## KRe3O2N4 (space group Cm)
HSE06 results
theoretical least direct gap: 1.13 eV